r²SCAN run on InGaAl3N5 (space group Cm, monoclinic), Ge-on-Al substitution (site 2 of 3), substitution level 1/9 finished: substitution energy = 4.3 eV
r2SCAN+D3(BJ) run on γ-InSe, Pd-on-In substitution (site 2 of 2), substitution level 1/14 finished: lattice constant a = 4.039 Å, lattice constant c = 24.82 Å, mean distance from the doped site to its 4 nearest neighbours = 2.507 Å, change in volume per atom = -1.147 %
HSE run on BeHgZn2S4 (space group R3m, rhombohedral) finished: theoretical widest gap near the Fermi level = 2.044 eV, theoretical gap between filled and empty levels = 2.044 eV
r2SCAN+rVV10 run on (100)-oriented SrCo2Ga5 surface (space group Immm, orthorhombic), 7.9 Å thick film finished: surface energy = 1.5 J/m²
DFT-LDA run on AgCu3 (space group P4/mmm, tetragonal), neutral vacancy on the Cu sublattice (next to 4 Ag and 8 Cu), 32-site supercell, μ_Cu at the Cu-rich limit (remark: doubtful: it includes the strain energy of another functional's geometry) finished: defect formation energy = 1.4 eV
r²SCAN run on Ag6SnBi (space group P4/mmm) finished: volume = 20 Å³ per atom
HSE run on ordered In0.625Ga0.375Sb (space group P1, triclinic), Sn-on-Ga substitution (site 3 of 3), substitution level 1/6 finished: theoretical gap between filled and empty levels = 0.000 eV
HSE06+D3(BJ) run on PdSnS4 (space group P-1, triclinic) finished: theoretical band gap = 1.0 eV
r²SCAN run on (110)-oriented Ni2Ge3O8 surface (space group C2/m, monoclinic), 9.8 Å thick film finished: largest spin moment on one atom = 1.679 μB
HSE run on (100)-oriented Ba2In3Bi2 surface (space group C2/m, monoclinic), 17.3 Å thick film finished: work function = 3.5 eV
r2SCAN+SOC run on Ti6Pb2O (space group P-3m1), Sn substituting for Pb, 1 in 6 finished: density of states within about 0.4 eV of the Fermi level = 0.930 states/eV per atom
HSE run on Sr2ZrTiO6 (space group C2/m, monoclinic), neutral vacancy on the Zr sublattice, simulation box of 40 atoms finished: theoretical widest gap near the Fermi level = 2.256 eV, theoretical gap between filled and empty levels = 0.000 eV, net spin moment of the cell = 4 μB, largest spin moment on one atom = 0.782 μB